First-principles data

compound & space group & case & theory & remark & result & observed \\
\hline
MgCd$_3$S$_2$Te$_2$ & R3m, No. 160 & - & PET-OMAD-S (machine-learned potential) & - & shear modulus (Hill average) 14.48 GPa; Young's modulus (Hill average) 39.37 GPa; elastic constant C11 69.62 GPa; elastic constant C12 36.41 GPa; elastic constant C13 32.98 GPa; elastic constant C33 77.18 GPa & - \\
Mg2YSi2 & P4/mmm & +0.8% biaxial strain in the (001) plane & WC & - & density of states within about 0.2 eV of the Fermi level 0.353 states/eV per atom; energy relative to the unstrained cell 1.088 meV/atom; mean in-plane stress, positive in tension 1.245 GPa & - \\
WGeSi & C2/c, No. 15 & - & PET-OMat-S (machine-learned potential) & - & shear modulus (Hill average) 73.04 GPa; Young's modulus (Hill average) 193.6 GPa; Poisson's ratio (Hill average) 0.325; longitudinal speed of sound in a polycrystal 5.105 km/s; transverse speed of sound in a polycrystal 2.598 km/s; elastic Debye temperature 355.0 K & - \\
CsYZnSe3 & Cmcm & - & DFT (r2SCAN) & - & computed band gap 2.6 eV & band gap = 2.29 eV (orthorhombic, single crystal, (001) face) \\
LiClF$_6$ & R-3, No. 148 & - & hybrid DFT (HSE06) & doubtful: it relaxed to a cell whose proportions differ from the given one's by over 8% & mean electron mass 4.16 electron masses & - \\
Mg$_3$Cd$_2$S$_3$Se$_2$ & Imm2, No. 44 & - & DFT (r2SCAN) & - & mean electron mass 0.22 electron masses & - \\
Pt$_2$ZrS$_5$Se & Cm, No. 8 & - & DFT (LDA) & - & energy of formation -0.9 eV per atom & - \\
W$_2$B (ditungsten boride) & I4/mcm, No. 140 & +4.5% uniaxial strain along [100], other dimensions held & DFT-PBEsol & - & density of states within about 0.2 eV of the Fermi level 0.598 states/eV per atom; energy relative to the unstrained cell 39.87 meV/atom; uniaxial stress, positive in tension 21.84 GPa & - \\